Simulation summary

PtAg$_3$ (No. 221), Li-for-Ag substitution, substituted fraction x = 1/24 by DFT-PBEsol -> substitution energy -0.83 eV
ordered In$_{0.25}$Ga$_{0.75}$P$_{0.75}$As$_{0.25}$ (No. 160), Se-for-As substitution, substituted fraction x = 1/4 by r2SCAN+rVV10 (remark: doubtful) -> substitution energy 0.17 eV
fluorite-type PtSn$_2$ (No. 225), Zr-for-Sn substitution, substituted fraction x = 1/16 by DFT-PBEsol (remark: doubtful) -> substitution energy -1.20 eV
hexagonal GaTe, Mg-for-Te substitution, substituted fraction x = 1/16 by HSE06+D3(BJ) (remark: doubtful: it includes the strain energy of another functional's geometry) -> substitution energy 2.47 eV
WC-type ZrTe, I-for-Te substitution, substituted fraction x = 1/18 by DFT (LDA) (remark: doubtful: it includes the strain energy of another functional's geometry) -> substitution energy 0.80 eV
ordered Cd$_{0.5}$Zn$_{0.5}$Te (No. 115), Mn-for-Zn substitution, substituted fraction x = 1/8 by AM05 (remark: doubtful: it includes the strain energy of another functional's geometry) -> substitution energy 0.96 eV
Nb$_5$Te$_4$ (No. 87), P-for-Te substitution, substituted fraction x = 1/12 by DFT-HSE06 -> substitution energy -0.98 eV
NpNi$_2$ (No. 12), Zr-for-Np substitution, substituted fraction x = 1/12 by DFT-PBEsol -> substitution energy -1.06 eV